Task: estimate the PBEsol result for Lu2V2O7 (space group I-4m2).
Answer: density 7.69 g cm⁻³, E_compound − E_competing phases 43 meV atom⁻¹ and N(EF) 0.23 per eV per atom

Task: estimate the HSE06 result for LuAuO₂ (space group No. 194).
Answer: calculated Eg 3.55 eV